First-principles data

r2SCAN+rVV10 predicts that a top Al atom (originally bonded to 3 F and 3 O) carrying 1 NH3 on fluorine-passivated α-Al₂O₃(0001) with 10.2 fluorine atoms per nm² (restructured surface, 1.37 nm² supercell) (remark: a state may be metastable; the surface has many rebuilt forms, and lower ones may exist) has an outward shift of the Al atom of 0.06 angstrom.